Simulation summary

LaMgAg [#139] was studied in PET-MAD-S 1.6 (machine-learned potential) (remark: doubtful: it relaxed to a cell whose proportions differ from the given one's by over 8%), where its E_form equals -0.24 eV/atom.
Within SevenNet-0 (machine-learned potential), PdO2F [C2221] is found to have an E_form of -0.52 eV/atom.
Within r²SCAN+D3(BJ), lanthanum lutetium oxide [#187] is found to have an E_form of -3.50 eV/atom.
InYTe2 [R3m] was studied in LAK (remark: doubtful: it includes the strain energy of another functional's geometry), where its E_form equals -1.08 eV/atom.
Within PBEsol+D3, Sr2CaSbBrCl2 [P4/mmm] is found to have an E_form of -2.07 eV/atom.
Within N12, HfZrIn [I4mm] is found to have an E_form of -0.22 eV/atom.
Within revTPSS, Ga3Al2PSb4 [#160] (remark: doubtful: it includes the strain energy of another functional's geometry) is found to have an E_form of -0.10 eV/atom.
Within r2SCAN, Cs3RbCu2P2 [#6] is found to have an E_form of -0.40 eV/atom.
Within N12, AgScGa [#194] is found to have an E_form of -0.37 eV/atom.
Y2Ga2AlSb5 [#160] was studied in OFR2 (remark: doubtful: it includes the strain energy of another functional's geometry), where its E_form equals -0.30 eV/atom.
ScGa2AlN4 [#156] was studied in LDA, where its E_form equals -1.27 eV/atom.
Pt3Pd6Tl2Cd [#12] was studied in r²SCAN+rVV10+SOC (remark: doubtful: it includes the strain energy of another functional's geometry), where its E_form equals -0.20 eV/atom.
SrCaF4 [#166] was studied in PET-MAD-S 1.6 (machine-learned potential), where its E_form equals -4.26 eV/atom.
Within rSCAN, K3LuBr6 [R3] (remark: doubtful: it includes the strain energy of another functional's geometry) is found to have an E_form of -2.13 eV/atom.
LiLaS2 [#160] was studied in PET-MAD-S 1.6 (machine-learned potential), where its E_form equals -2.03 eV/atom.
Zr2VB4 [#71] was studied in PET-OMAD-S (machine-learned potential), where its E_form equals -0.76 eV/atom.
Within MACE-MPA-0 (machine-learned potential), Hf4NiSi [#97] is found to have an E_form of -0.53 eV/atom.
LuBiO4 [#15] was studied in BEEF-vdW, where its E_form equals -2.04 eV/atom.
Ta5W [#65] was studied in RPA@r²SCAN, where its E_form equals -0.01 eV/atom.
Within SCAN+rVV10, YAsO3 [#160] is found to have an E_form of -2.69 eV/atom.
W2IrRh [#123] was studied in MS-PBEl, where its E_form equals -0.25 eV/atom.
Sr2GeSiN4 [#82] was studied in r²SCAN+D3(BJ), where its E_form equals -1.09 eV/atom.
Within PET-MAD-S 1.6 (machine-learned potential), ZnSb2 [#71] is found to have an E_form of 0.12 eV/atom.
Within MACE-MPA-0 (machine-learned potential), Cu2CdSnSeS3 [Cm] is found to have an E_form of -0.41 eV/atom.
Na3InCl6 [#148] was studied in PET-OMAD-S (machine-learned potential), where its E_form equals -1.56 eV/atom.
CsKO2 [#15] was studied in MACE-MPA-0 (machine-learned potential), where its E_form equals -1.11 eV/atom.
Within PET-OMat-S (machine-learned potential), Sc2CuGa3 [#156] is found to have an E_form of -0.56 eV/atom.
Ti2SnPtSe8 [#10] was studied in HSE06+D3(BJ), where its E_form equals -0.78 eV/atom.
Ba2InO3F [#129] was studied in PBEsol, where its E_form equals -2.60 eV/atom.
Within PET-MAD-S 1.6 (machine-learned potential), Mo4RuAlN2 [#187] is found to have an E_form of -0.24 eV/atom.
YLaSi2 [#26] was studied in PBEsol, where its E_form equals -0.82 eV/atom.
Within r²SCAN+rVV10, Sn3S2I2 [#12] is found to have an E_form of -0.61 eV/atom.